Simulation summary

PET-OMAD-S (machine-learned potential) run on Cd2Hg2Se5Zn (space group I-4m2, tetragonal), ε_[001] = +1%, uniaxial finished: mean atomic volume = 27.2 A^3/atom
AM05 run on CoPt3 (space group C2/m), spins up-up-down-down finished: N(E) within ~0.4 eV of EF = 1.500 states/eV per atom, maximum site-projected spin moment = 1.760 Bohr magnetons, E − E(parallel-spin start) = 210.7 meV per Co atom [observed: CoPt3 (Cu3Au type, Pm-3m): ordered moment = 1.64 μB (for Co, atomically ordered)]
RS-DDH+SOC run on Kr (space group P63/mmc), at 8 GPa finished: calculated minimum direct band gap = 10.82 eV [observed: Kr (solid, Fm-3m) at ambient pressure: band gap = 11.7 eV (from Wannier series limit, n=2 and 3 lines, optical exciton series)]
DFT (PBEsol) run on Ag3TlZrS4 (space group P-43m) finished: calculated minimum direct band gap = 2.474 eV
MS-B86bl run on Au3CeLi2 (space group P4/mmm, tetragonal) finished: mean atomic volume = 17.5 A^3/atom
hybrid DFT (HSE06) run on In3Al2Sb3As2 (space group Cm), at 0.5 GPa finished: calculated band gap Eg = 0.86 eV
r²SCAN+rVV10 run on Ru11Si5 (space group Pm-3m, cubic) finished: N(E) within ~0.4 eV of EF = 0.737 states/eV per atom, spin polarisation of the electronic states near the Fermi level = -20.30 %, maximum site-projected spin moment = 1.076 Bohr magnetons
DFT (PBEsol) run on Au4Ga3Zr2 (space group C2/m, monoclinic) (remark: doubtful: it relaxed to a cell whose proportions differ from the given one's by over 8%) finished: formation energy from the elements = -0.45 eV atom⁻¹
r²SCAN+rVV10 run on Ca2Au3Ga (space group R-3m), on the lattice of Ca2Pd3Ga finished: N(E) within ~0.2 eV of EF = 0.399 states/eV per atom
DFT (r2SCAN) run on AgAu2Ga2Ni3 (space group Amm2, orthorhombic) finished: ρ = 12.00 g/cm³, mean NN distance = 2.602 Å, cell parameter a = 4.231 Å, lattice parameter b = 5.609 Å, lattice constant c = 9.533 Å, mean distance between the gallium site and the 12 closest atoms = 2.700 Å
DFT (r2SCAN) run on Al2Hf2O7 (space group C2/m, monoclinic) finished: formation energy from the elements = -3.31 eV atom⁻¹
hybrid DFT (HSE06) run on Br6MgSbTl (space group P312, trigonal), pressure: 0.5 GPa finished: calculated minimum direct band gap = 3.465 eV, hole effective mass (harmonic mean over directions) = 1.597 m_e